{"formula": "pristine (10-10) facet of β-phase Si3N4", "case": "surface N atom (bonded to 2 Si, and to Hf of the adsorbate; level with the adsorbate-free surface's top heavy atom) beside reacted Hf(NMe2)4 (split into C6H17HfN3 (on N and Si), H (on N) and C2H6N (on Si)), coverage 0.76 per nm²", "xc": "r2SCAN+rVV10", "remark": "other products may be lower", "min. N-Si bond distance [Å]": 1.70, "N-Si bond length (max) [Å]": 1.72, "N(surface)-Hf(adsorbate) bond distance [Å]": 2.06}